Computed values

r2SCAN+rVV10 run on Fm-3m BaF2(110) on P63/mmc LiO(11-20) finished: W_sep = 1.06 J m-2, minimum distance across the interface d_min = 1.83 angstrom, dipole potential step across the interface = -1.25 eV
r2SCAN+rVV10 run on Fm-3m LiF(100) on I4/mmm CaO2(001) finished: W_sep = 0.334 J m-2, minimum distance across the interface d_min = 2.53 angstrom, dipole potential step across the interface = -0.202 eV
r2SCAN+rVV10 with HSE06 band edges run on Fm-3m CeO2(110) on F-43m ZnS(110) finished: valence band step from ZnS to CeO2 = -1.83 eV, conduction band step from ZnS to CeO2 = -1.75 eV
r2SCAN+rVV10 with HSE06 band edges run on I-43d Y2C3(100) on Fm-3m CaS(100) (remark: this method failed a lab check: a barrier's change between two metals on one substrate) finished: n-type Schottky barrier height = 1.36 eV, p-type Schottky barrier height = 2.03 eV
r2SCAN+rVV10 run on hexagonal NbSe2 (0001) on top of rhombohedral NiS (11-20) finished: minimum distance across the interface d_min = 2.45 angstrom
HSE06 with r2SCAN's spin-orbit shift run on PtTeSe on PtS2 finished: calculated Eg(PtS2) = 2.62 eV, calculated Eg(PtTeSe) = 1.13 eV
r2SCAN+rVV10 run on P63/mmc Ti2AlC(0001) on P-3m1 MgO2H2(0001), fit 2 (remark: this method failed a lab check: work of separation) finished: W_sep = 0.546 J m-2
r2SCAN, for its lowest face run on Cu2Mg11S12 in P-3m1 finished: surface energy γ = 0.71 J m-2, surface ionization energy = 3.71 eV
r2SCAN+rVV10 run on cubic RbCl (100) on top of cubic MgSe2 (100) finished: W_sep = 0.281 J m-2, minimum distance across the interface d_min = 3.35 angstrom, dipole potential step across the interface = -1.14 eV
r2SCAN+rVV10 run on D03 LaMg3 (111) on top of hexagonal BN (0001) (remark: this method failed a lab check: work of separation) finished: W_sep = 0.433 J m-2
r2SCAN run on As16 B2 Be3 Ga8 Ge1 Si2 in #81 finished: calculated band gap = 1.17 eV
r2SCAN+rVV10 run on cubic AgCl (110) on top of cubic Dy2O3 (110) finished: W_sep = 1.33 J m-2, minimum distance across the interface d_min = 2.18 angstrom, dipole potential step across the interface = 2.61 eV